Crystal; Space group; Functional; Result
Cu2O4TlV; P4_2/m; r2SCAN; "density 4.59 g/cm³; energy above competing phases 92 meV/atom; cohesive energy 4.65 eV/atom"
BrCl7P2; Cm; r²SCAN+D4; "density 2.22 g/cm³; energy above competing phases 31 meV/atom"
SrEu3O4; Pm-3m; r2SCAN; "density 7.70 g/cm³; energy above competing phases 16 meV/atom; cohesive energy 5.46 eV/atom; states at Fermi level 0.30 per eV per atom"
AlF5KTl; Amm2; r2SCAN; "density 4.46 g/cm³; cohesive energy 4.54 eV/atom"